First-principles data

| formula | symmetry | case | functional | remark | density-of-states mass of the electrons in HSE06 [mₑ] |
|---|---|---|---|---|---|
| lead magnesium oxide Pb2MgO5 | Cmcm, no. 63 | - | HSE06 with spin-orbit coupling where it matters, at 300 K | - | 0.23 |
| copper tantalum oxide CuTaO3 | C2/m, no. 12 | - | HSE06 with spin-orbit coupling where it matters, at 300 K | - | 9.10 |
| magnesium zirconium oxide MgZrO3 | R-3, no. 148 | - | HSE06 with spin-orbit coupling where it matters, at 300 K | - | 13.03 |
| yttrium aluminum nitride YAlN2 | Pna21, no. 33 | - | HSE06 with spin-orbit coupling where it matters, at 300 K | - | 1.27 |
| In2AsP | P-4m2 | carriers: electrons | HSE06 with spin-orbit coupling where it matters, at 300 K | - | 0.05 |
| strontium thulium oxide SrTm2O4 | Pnma, no. 62 | - | HSE06 with spin-orbit coupling where it matters, at 300 K | without spin-orbit coupling | 0.74 |
| HgN2Si | Pna21, no. 33 | - | HSE06 with spin-orbit coupling where it matters, at 300 K | - | 0.32 |
| BeGe2N4Zn | Pc, no. 7 | - | HSE06 with spin-orbit coupling where it matters, at 300 K | - | 0.28 |
| calcium gallium oxide Ca3Ga4O9 | Cmm2, no. 35 | - | HSE06 with spin-orbit coupling where it matters, at 300 K | - | 0.38 |
| platinum gallium oxide PtGaO4 | I41md, no. 109 | - | HSE06 with spin-orbit coupling where it matters, at 300 K | without spin-orbit coupling | 1.11 |
| cubic BaO3Sn | Pm-3m, no. 221 | - | HSE06 with spin-orbit coupling where it matters, at 300 K | - | 0.21 |
| Ga7AlO12 | P-1 | - | HSE06 with spin-orbit coupling where it matters, at 300 K | - | 0.29 |